Q: What does r2SCAN+rVV10 give for RbPbPSe₄ (P2₁/m)?
A: The principal component of the electric field gradient at the phosphorus site is 0.60 ×10²¹ V/m² and the η of the EFG at P is 0.23.

Task: estimate the r²SCAN result for Nb₂WB₂ (niobium tungsten boride) (P4/mbm).
Answer: principal component of the electric field gradient at the niobium site -3.83 ×10²¹ V/m², η of the EFG at Nb 0.62, abs(C_Q) for Nb 29.6 MHz, frequency of the uppermost Nb NQR line 4.78 MHz, principal component of the electric field gradient at the tungsten site 4.13 ×10²¹ V/m² and η of the EFG at W 0.00

Task: estimate the r²SCAN result for Ba3CaP2N6 (P-3m1).
Answer: principal component of the electric field gradient at the calcium site -1.25 ×10²¹ V/m², η of the EFG at Ca 0.00, abs(C_Q) for Ca 1.24 MHz, frequency of the uppermost Ca NQR line 0.265 MHz, principal component of the electric field gradient at the phosphorus site 9.52 ×10²¹ V/m² and η of the EFG at P 0.00

Task: estimate the r²SCAN result for CoAuTe₂ (cobalt gold telluride) (R-3m).
Answer: principal component of the electric field gradient at the cobalt site 4.72 ×10²¹ V/m², η of the EFG at Co 0.00, abs(C_Q) for Co 48.0 MHz, frequency of the uppermost Co NQR line 10.3 MHz, principal component of the electric field gradient at the tellurium site 11.2 ×10²¹ V/m² and η of the EFG at Te 0.00